DFT results

Ca2Pd2Ge (space group Fdd2), +1% biaxial strain in the (100) plane / PBE / near-Fermi-level density of states (DOS, window half-width ≈ 0.2 eV): 0.344 states/eV per atom
HfZrSe2Te2 (space group P-3m1), -1.5% biaxial strain in the (0001) plane / rev-vdW-DF2 / near-Fermi-level density of states (DOS, window half-width ≈ 0.2 eV): 0.279 states/eV per atom / strain energy per atom: 4.621 meV per atom / mean biaxial stress (tension positive): -1.753 GPa
RuWCN (space group P63mc) / LDA / near-Fermi-level density of states (DOS, window half-width ≈ 0.2 eV): 0.653 states/eV per atom
Na3ScAs2 (space group Cmmm) / PBEsol (remark: doubtful) / near-Fermi-level density of states (DOS, window half-width ≈ 0.2 eV): 0.330 states/eV per atom
TiCrCo4 (space group F-43m), -2.25% biaxial strain in the (001) plane / PBEsol / near-Fermi-level density of states (DOS, window half-width ≈ 0.2 eV): 1.507 states/eV per atom / spin polarisation near the Fermi level: -11.52 % / maximum local spin moment: 2.487 μ_B
SrPbRu2O6 (space group I-42m), +2% biaxial strain in the (110) plane / WC / near-Fermi-level density of states (DOS, window half-width ≈ 0.2 eV): 0.566 states/eV per atom / spin polarisation near the Fermi level: -25.42 % / maximum local spin moment: 1.013 μ_B
IrPd3Si4 (space group Pm), +3% uniaxial strain along [001] / PBE / near-Fermi-level density of states (DOS, window half-width ≈ 0.2 eV): 0.254 states/eV per atom / strain energy per atom: 5.969 meV per atom / uniaxial stress (tension positive): 4.323 GPa
9R Li (space group R-3m), +1% uniaxial strain along [0001] / AM05 / near-Fermi-level density of states (DOS, window half-width ≈ 0.2 eV): 0.494 states/eV per atom / average band velocity magnitude at E_F: 7.724 10⁵ m/s
NiCu3 (space group Cmmm), at 6 GPa / SCAN / near-Fermi-level density of states (DOS, window half-width ≈ 0.2 eV): 0.471 states/eV per atom / average band velocity magnitude at E_F: 5.880 10⁵ m/s
NiSi (space group Pmmn) / PBEsol / near-Fermi-level density of states (DOS, window half-width ≈ 0.2 eV): 0.277 states/eV per atom / average band velocity magnitude at E_F: 5.862 10⁵ m/s / Hill shear modulus: 77.91 GPa / isotropic Young's modulus in the Voigt–Reuss–Hill (VRH) scheme: 205.4 GPa / Poisson's ratio (Hill): 0.318 / longitudinal wave velocity of the polycrystalline aggregate: 6.773 km/s [observed: NiSi (Pnma): Young's modulus 132 GPa (average in polycrystalline thin film)]
Ti2NbTa2C5 (space group R3m), -3% uniaxial strain along [0001], other dimensions held / PBEsol / near-Fermi-level density of states (DOS, window half-width ≈ 0.2 eV): 0.315 states/eV per atom / strain energy per atom: 17.21 meV per atom / uniaxial stress (tension positive): -17.49 GPa
BaSrZrNbO6 (space group F-43m) / r2SCAN / near-Fermi-level density of states (DOS, window half-width ≈ 0.2 eV): 0.210 states/eV per atom